Calculated properties

Within HSE06 on r2SCAN geometries, an In atom (bonded to 6 O; 3.33 Å from the defect) at an O vacancy holding one H (charge +1; as H on metal; the missing O was bonded to 2 In and 1 Ga; nearest metals Ga at 1.9 Å, In at 2.1 Å, In at 2.7 Å, In at 3.5 Å and In at 3.6 Å) in amorphous InGaZnO4 (remark: such values missed their lab check, which had only other elements; a learned potential made the glass) is found to have a ¹¹⁵In quadrupole coupling C_Q (eQV_zz/h) of 150 MHz.
Within B2GP-PLYP-D3(BJ)//ωB97X-D3(BJ), dissociative electron attachment to gas-phase CoH2Cl yielding CoH2⁻ + Cl (remark: not checked against measurements; a ground state's spin is unsure; a species has a lower, rearranged form) is found to have a thermodynamic threshold energy at 0 K of 0.90 eV.
Within r2SCAN-D4//ωB97X-D3(BJ), gaseous ZrCl4(thf) (name: tetrachloro(tetrahydrofuran)zirconium) (remark: not checked against measurements) is found to have an ionization energy without geometry relaxation of 9.85 eV, an adiabatic ionisation energy of 9.40 eV, a vertical electron affinity EA_v of 0.60 eV, an AEA of 1.02 eV and a vertical detachment energy (VDE) of the anion of 1.35 eV.
Within HSE, interstitial H complexed with Al at the Hf position in monoclinic HfO2 (spin state with total moment 1 μB for defect charge +1 and 0 μB for defect charge 0) (remark: the same atoms are lower as another defect; such energies were too low in their lab check) is found to have a vertical photoluminescence energy for electron capture at charge +1 of 3.97 eV.
Within a collision-limit estimate on PBE0-D3(BJ), the gas-phase reaction In(NHtBu)3 → In(NHtBu)2 + NHtBu (remark: not checked against measurements) is found to have an upper-limit estimate of log10(k_∞ / s⁻¹) at T = 200 °C of -7.8, an upper-limit estimate of log10(k_∞ / s⁻¹) at T = 300 °C of -2.9 and an upper-limit estimate of log10(k_∞ / s⁻¹) at T = 400 °C of 0.6.
Within r2SCAN+rVV10, the reaction O-SiH3* + O3 → O-SiH2(OOOH)* (oxidant's insertion; following O-H* + SiH3(NiPr2) → O-SiH3* + HNiPr2; the grafted Si is bonded to one O of the surface) on α-cristobalite SiO2(101) with 4.9 single Si-OH groups per nm² (surface supercell of 1.63 nm²) is found to have a r(Si-O), bond formed, in the product geometry of 1.67 Å and a r(H-O), bond formed, in the product geometry of 0.98 Å.
H2 adsorbed on a full inhibitor layer of (dimethylamino)trimethylsilane (bound by SiMe3(NMe2) + H* → SiC3H9* + C2H7N; 2.0 per nm²) on β-Si3N4(0001) with 6.0 OH and 6.0 NH per nm² (1.50 nm² cell, gas at 10 Pa) was studied in transition-state theory on optB88-vdW//r2SCAN+rVV10 (remark: r2SCAN+rVV10 missed its lab check on layers' densities and losses; the slab has a lower form), where its log10 of the equilibrium site occupancy (fraction of sites) by the intact molecule at 250 °C, neglecting reactions equals -6.8.
an unsupported (11-20) slab of corundum-type α-Al2O3 (space group R-3c) containing 6 cation layers (top and bottom surfaces each with 1 H2O added per 36 Å², Miller indices of the 4.8 × 4.8 × 13.0 Å cell) was studied in r2SCAN+rVV10 (remark: not checked against measurements), where its tensile (+) or compressive (−) surface stress along the cell's 5.12 Å axis equals -1.51 N/m, its surface stress f_⊥ (perpendicular to the 5.12 Å cell edge, positive for tension) equals 1.59 N/m and its magnitude of the surface shear stress along the 5.12 Å cell edge equals 0.59 N/m.